Computed values

4H-CSi in P63mc, #186, H at an interstitial site neighboring Ga substituting for Si, 4H polytype, charge -1, spin 1/2, on the quasi-cubic site of Si, about Cs symmetry, nucleus: C with 4 Si at 1.88 to 1.91 Å, 2.3 Å from the atom with the most spin | r²SCAN on HSE06 geometries (remark: this charge is never the stable one) | net spin on the atom (in its Voronoi cell): 0.039 electrons
α-cristobalite SiO2(101) with 4.9 single silanols per nm², band of the Hf-O stretch of OH bonded to Hf (mixed with the bend of OH bonded to Hf; the 2nd highest in wavenumber of 3 such; one mode per cell) at the reacting site before the step Hf-O-H* + ZnEt2 → Hf-O-ZnEt* + C2H6 (earlier: HfCl4 binds at O-H and loses Cl as HCl, then H2O replaces the grafted group's Cl with OH, releasing HCl (three times)), 1.6 nm² cell | DFT (PBEsol) | mean length of the stretching bonds: 1.993 Å
HfO2 in Pca21, Mg on Hf's site next to Si on Hf's site, charge -3, spin 1/2, about C1 symmetry, nucleus: O with 3 Hf at 2.04 to 2.14 Å, 2.82 Å from the atom with the most spin | HSE06 hybrid DFT (remark: the electron may be partly the host's own) | principal ¹⁷O hyperfine value (smallest in size): -19.7 MHz | principal ¹⁷O hyperfine value (middle in size): -19.8 MHz | principal ¹⁷O hyperfine value (largest in size): -29.5 MHz | core-polarization part of the isotropic ¹⁷O hyperfine coupling: 2.03 MHz
TiSi2O6 with an amorphous structure, reaction Ti-O + NH3 → Ti-NH2 + H-O of one molecule with one Ti-O bond, one representative site, d(Ti–O) = 1.79 Å, ∠Ti–O–Ti = 120°, attacked Ti bound to 5 O, leaving O to 2 Ti | PBE0-D3(BJ) on r²SCAN+rVV10 geometries (remark: barely checked against measurements; a learned potential made the glass; other bonds change too; probably about 0.2 eV too low, to judge by coupled cluster on molecules; the search is unsure in glasses with a metal; the attacked bond doesn't fully break; a higher saddle may lie on the way) | activation barrier (from the molecule's lowest state beside the bond): 1.58 eV
c-Ge (Fd-3m) at a substitutional Mg doping level of 6.8×10²⁰ cm⁻³ (atomic fraction 1.56%), regularly spaced neutral dopants, constrained to the pristine r2SCAN cell, no SO coupling, CBM assigned to the L point | r2SCAN meta-GGA (remark: not checked against measurements) | energy of the conduction valley at Γ relative to the band edge (undoped host): -0.062 eV | change on doping in the energy of the conduction valley at Γ relative to the band edge: 0.011 eV | energy of the conduction valley at 0.81 of the way from Γ to X relative to the band edge (undoped host): 0.346 eV | change on doping in the energy of the conduction valley at 0.81 of the way from Γ to X relative to the band edge: -0.012 eV
pristine Co(0001), surface Co atom (bonded to H and 9 Co; level with the adsorbate-free surface's top heavy atom; one of 2 alike) beside the adsorbed product of the step NH3 → NH2* + H* (NH3 dissociates at a bond to H), coverage 1.19 × 10¹⁴ cm⁻² | r²SCAN ΔSCF on r²SCAN+rVV10 geometries (remark: its calibration, in a metal, may not carry over; the product may have lower forms; about the mean of a spin-split line) | core-level Co 2p3/2 binding energy (from the Fermi level, calibrated to one measured line): 778.37 eV
wurtzite GaN in P63mc, #186, Be at an interstitial site neighboring Zn substituting for Ga, charge +1, Cs symmetry, local vibrational mode: the 4th highest of 7, mostly of atoms other than the defect's Be, in a phonon gap | r2SCAN meta-GGA (remark: its lab check passed, but had no case like this) | harmonic wavenumber: 495 cm-1
bare Ni(111) surface, reaction H2O → OH* + H* (dissociative adsorption), 0.83 nm² supercell | r²SCAN+rVV10 | zero-point correction to the activation barrier (from the adsorbed state): -0.22 eV | zero-point correction to the transition-state energy (relative to the separated reactants): -0.14 eV | zero-point correction to the adsorption energy before reaction: 0.08 eV | zero-point correction to the reaction energy (from the separated reactants to the product): -0.03 eV
a-GaZnO (Ga:Zn = 5:1), Ga atom (bonded to 5 O; 3.23 Å from the defect) at interstitial H (charge -1; as H on metal; nearest metals Ga at 1.6 Å, Ga at 1.7 Å, Ga at 2.8 Å, Ga at 3.0 Å and Ga at 3.1 Å) | r2SCAN meta-GGA (remark: such values missed their lab check; a learned potential made the glass; usually not the lowest form at this charge) | quadrupole coupling C_Q of ⁷¹Ga: 14.9 MHz | field-gradient asymmetry η: 0.84
diffusion of the pair of substitutional As and a vacancy on Si sites in bulk fluorite NiSi2 | DFT (PBEsol) (remark: not checked against measurements) | migration barrier: 1.34 eV
gaseous Ti(NHMe)(OMe)3, name: trimethoxo(methylamido)titanium | binary-encounter-Bethe (BEB) theory on G0W0 levels//ωB97X-D3(BJ) (remark: not checked against measurements) | total electron-impact ionization cross section at 70 eV: 24.5 Å² | total electron-impact ionization cross section at 100 eV: 24.3 Å² | total electron-impact ionization cross section at 200 eV: 19.9 Å² | total electron-impact ionization cross section at 500 eV: 12.0 Å² | total electron-impact ionization cross section at 1000 eV: 7.31 Å²
diffusion of the O interstitial or interstitialcy along the (0001) twin boundary in WC-type TaN | DFT (PBEsol) (remark: not checked against measurements) | segregation energy from the same defect in bulk TaN (negative if bound): 0.12 eV
hydroxylated monoclinic ZrO2(-111) slab carrying 4.5 bridging OH groups per square nanometer, band of the Zr-O stretch of O bonded to Hf and Zr (mixed with the antisymmetric Zr-O stretch of O bonded to Hf and three Zr; one mode per cell) at the reacting site before the step O-H* + O-HfCl3* → (O)2HfCl2* + HCl (earlier: HfCl4 binds at O-H and loses Cl as HCl), 1.3 nm² surface cell | r²SCAN+rVV10 (remark: not checked against measurements; less sure, as it couples to atoms that were held) | infrared intensity (per cell, field normal to the surface): 23 km/mol
β-Ga2O3, Ge substituting for Ga neighboring Be substituting for Ga, charge +1, at a 4-fold site of Ga, C1 symmetry, atom: the defect's Be, with 4 O as neighbours | HSE06 at r²SCAN's lattice | single-atom (Einstein) wavenumber (stiffest axis, with all other atoms held): 723 cm-1
cyclo[C(CHC)CCCHCH] adsorbed on Ru(10-15) precovered with 8.9 O per nm², 1.35 nm² cell | r²SCAN+rVV10//rev-vdW-DF2 (remark: the same calculation in rev-vdW-DF2 missed its lab check on clean surfaces; the layer rearranges into a higher form than its reference, and a lower one may exist; the search may have missed a lower arrangement of the layer) | formation energy (against CH4(g) and H2(g)): 9.44 eV | change in adsorption energy from the clean surface (positive if weaker): 1.98 eV
SiH2Cl2 on CoSi2(111), Si termination, precovered with 3.4 (EtCp) per nm², supercell area of 1.49 nm² | RPBE//rev-vdW-DF2 (remark: the same calculation in rev-vdW-DF2 missed its lab check on clean surfaces; the layer has a lower arrangement that the search missed; the clean surface's cell may differ in width) | change in adsorption energy from the clean surface (positive if weaker): 0.07 eV
sphalerite SeZn, Sn substituting for Zn, charge 0, atom: Se with 3 Zn at 2.43 Å and 1 Sn at 2.82 Å, 2.8 Å from the defect | PBEsol ΔSCF on r²SCAN geometries (remark: such values missed their lab check, which had only other elements) | core-level Se 3d binding-energy shift (relative to the perfect crystal): -0.40 eV
Ni(PF3)4(ads) on Ni2Al3(10-11) with Al termination | optB88-vdW//rev-vdW-DF2 (remark: the same calculation in rev-vdW-DF2 missed its lab check) | adsorption energy (negative if bound): -0.68 eV | formation energy (against Ni(s), HF(g), PH3(g) and H2(g)): -8.73 eV
(110) RuAl with 1.0 F nm⁻² on its terrace, etch step *Ru + *F → RuF(g) (the Ru is an adatom, and takes F from the terrace), 1.00 nm² supercell | r²SCAN+rVV10 (remark: not checked against measurements; its electronic state is in doubt; r2SCAN+rVV10's magnetism here may be an artefact; the open-shell product is less sure) | overall barrier (largest rise from any state to a later one, desorption included): 5.61 eV
amorphous In-Ga-Zn oxide (In:Ga:Zn = 2:1:2), Zn atom (with a share of the trapped electrons; neighbours O at 1.91 and 1.97 Å; nearest metal Ga at 2.49 Å; 1.5 Å from the defect) at an O vacancy (charge 0; the missing O was bonded to 2 In, 1 Ga and 1 Zn; nearest metals Zn at 1.5 Å, Ga at 1.6 Å, In at 2.7 Å, In at 2.7 Å and Zn at 3.2 Å) | HSE06 ΔSCF on r²SCAN geometries (remark: not checked against measurements; a learned potential made the glass) | core-level Zn 2p binding-energy shift (relative to its element's mean in the defect-free film): 0.19 eV
rutile (O2Ti), Mo substituting for Ti, spin magnetic moments of 0 and 1 μB in charge states +2 and +1, respectively | HISS (remark: depends on the cell's size; from an extrapolated curve; such barriers missed their lab check, and real ones can be far lower) | classical capture barrier from the configuration-coordinate curves (electron capture at charge +2): 0.06 eV
single Sr atom on suspended single-layer 1T-ZrS2 with one V_S in the top face, landing site when arriving from above | r²SCAN+rVV10 (remark: the spin state depends on the k-mesh) | Hirshfeld moment of Sr: 0.01 μB | net spin moment: 2 μB
6-cation-layer free-standing (0001) slab of hexagonal wurtzite AlN (P63mc), 2×2 in-plane cell, positive termination decorated with F⁻ and negative termination with H⁺, 4 of each per 33 Å² | r²SCAN+rVV10 (remark: not checked against measurements; unsure, as the film's gap is nearly or fully closed in r2SCAN+rVV10; includes the effect of the field from its faces' net charge; the bare film is only metastable) | energy change from the bare film (per pair of charges put on the faces, taking up HF, negative if favorable): -3.988 eV
the aqueous cleavage of the Si-Br bond of Si(SiH3)3-Br (a cluster model of silicon after a halogen's etch) by H3PO4, 3 further explicit waters, etchant at 1 mol/L, associative path | ωB97M-V/SMD//B3LYP-D4 (remark: this method missed its lab check) | Gibbs energy barrier at 25 °C (largest rise from the reactants or any minimum reached first): 25.1 kJ/mol | log10 of the Eyring rate per bond in s⁻¹ (25 °C, 1 mol/L of etchant): 8.4 | log10 of the second-order Eyring rate constant per bond in L mol⁻¹ s⁻¹ (25 °C, dilute limit): 8.4
cubic RuTi in Pm-3m, #221, Zn substituting for Ru | r2SCAN meta-GGA (remark: not checked against measurements) | solution energy (against bulk Zn and bulk Ru): 1.48 eV
hydroxylated α-Al2O3(0001) with a bridging OH density of 15.3 nm⁻², band of the C-H stretch of CH bonded to two C and Ru (5 modes per cell) at the reacting site after the step O-H* + RuCp2 → O-Ru(C5H5)* + CpH, 1.4 nm² surface cell | DFT (PBEsol) (remark: not checked against measurements; the product may have lower forms) | infrared intensity (per cell, field normal to the surface): 4.9 km/mol
decomposition of surface-bound CH3NCH2 to surface-bound CH2NCH2 and hydrogen adatom on Pt(111) | r²SCAN+rVV10//rev-vdW-DF2 (remark: not checked against measurements) | reaction energy (each species adsorbed separately): -0.05 eV
amorphous SiOCN with 11 at.% H (Si40O40N18C10H14 model), reaction Si-O + CH3OH → Si-OCH3 + H-O of one molecule with one Si-O bond, product, one typical site with d(Si–O) = 1.64 Å and ∠Si–O–Si = 120° before reaction, attacked Si bound to 2 O + 2 C, leaving O to 2 Si | r²SCAN+rVV10 (remark: the glass is a bond-switching model; other bonds change too; the attacked bond doesn't fully break) | distance from the attacked Si to the leaving O: 1.84 Å | distance from the attacked Si to the molecule's O: 1.80 Å | distance from the molecule's O to the transferred H: 3.11 Å | distance from the leaving O to the transferred H: 0.98 Å
product complex of the gas-phase ligand exchange Al(CH3)2Cl + Al(N(CH3)2)3 → Al(N(CH3)2)(CH3)Cl + Al(N(CH3)2)2(CH3), multiplicity = 1 | PBE0-D3(BJ)//ωB97X-D3(BJ) (remark: not checked against measurements) | enthalpy at 298 K relative to the separated reactants: -251.9 kJ/mol
reaction Mo((CH3)3CN)2Cl2* → Mo(CH3C(CH2)(CH3)N)((CH3)3CN)Cl2* + H* on Mo(110) precovered with 9.1 NH per nm², supercell area of 1.75 nm² | rev-vdW-DF2 (remark: this method missed its lab check on clean surfaces' barriers; the layer has a lower arrangement that the search missed; the layer rearranges into a higher form than its reference, and a lower one may exist) | energy of the transition state relative to the gas-phase reactant: -2.40 eV | energy of the transition state less that on the clean surface, both relative to the gas: 2.43 eV
HNEt2 adsorbed on Si(111), with one H on each top Si atom, intact molecule, surface coverage 0.87 nm^-2 | HSE06-D3//r²SCAN+rVV10 (remark: not checked against measurements) | adsorption energy (negative if bound): -0.40 eV
substitutional Bi on the Zr site in amorphous Ni50Zr50, averaged over sites | PBEsol on r²SCAN geometries (remark: not checked against measurements; a learned potential made the glass; only 2 sites gave a value) | substitution energy (against bulk Bi and bulk Zr): 0.19 eV